Formula	Symmetry	Method	Result
trigonal MoS2Te2W	P3m1	rev-vdW-DF2	a-axis lattice constant 3.348 Å; c-axis lattice parameter 13.28 Å; volumetric mass density 7.718 g/cm3; average nearest-neighbor distance 2.532 Å; distance from molybdenum to the closest atom in its first coordination shell 2.434 Å; maximum distance from Mo to its first-shell neighbors 2.718 Å
BaPbZr2O6	Amm2	DFT-LDA	a-axis lattice constant 8.252 Å; b-axis length 5.837 Å; c-axis lattice parameter 5.906 Å; volumetric mass density 7.272 g/cm3; average nearest-neighbor distance 2.145 Å; shortest interatomic distance involving Pb 2.330 Å